formula & space group & theory & density-of-states mass of the electrons [mₑ] & density-of-states mass of the holes [mₑ] & electrons' least distance to the next band, among the states near their edge [eV] & electron mass in the lightest direction [mₑ] & electron mass in the heaviest direction [mₑ] & distance from the electrons' edge to the other spin's [eV] \\
\hline
O3-NaCoO$_{2}$ & - & r²SCAN+rVV10 & 4.32 & 13.30 & 0.68 & 1.13 & 1.88 & 0.00 \\
CaBiO$_{2}$Cl & #11 & r²SCAN+rVV10 & 1.68 & 2.68 & 0.39 & 0.54 & 3.75 & 0.00 \\